Task: estimate the r2SCAN result for Ba2LaTaO6 (space group C2/m, no. 12) ([100] axis strained uniaxially by -0.5%) (remark: doubtful).
Answer: electron effective mass m* 0.77 m_0

Task: estimate the r2SCAN+D3(BJ) result for stibnite (Sb2S3) ([001] axis strained uniaxially by -0.75%).
Answer: electron effective mass m* 0.41 m_0

Q: What does r2SCAN give for Mg2HfGeO6 (space group R3, no. 146) ([0001] axis strained uniaxially by +3.6%)?
A: The electron effective mass m* is 0.47 m_0.

Q: What does HSE06 give for PbMg7S6Se2 (space group P3m1, no. 156)?
A: The electron effective mass m* is 1.17 m_0.

Q: What does MS2 give for AuInGeSe4 (space group I-4) (on the lattice of AgInGeSe4)?
A: The electron effective mass m* is 0.11 m_0.

Q: What does HSE06 give for H2Ca2O3 (space group P-3m1, no. 164) ([11-20] axis strained uniaxially by -0.8%)?
A: The electron effective mass m* is 0.50 m_0.

Task: estimate the PBEsol result for Mg3PbSe2Te2 (space group Fmm2, no. 42).
Answer: electron effective mass m* 0.50 m_0

Q: What does LDA give for 2H-YCuO2 (space group P63/mmc) (-4.5% biaxial strain in the (0001) plane)?
A: The electron effective mass m* is 0.63 m_0.